Calculated properties

Q: What does DFT (LDA) give for an isolated sheet of MoTe$_2$ (two layers, turned 180°, Te over a hollow)?
A: The electron affinity is 4.04 eV.

Q: What does SCAN give for a sheet of WS2 (two layers, turned 180°, S over W)?
A: The electron affinity is 3.97 eV.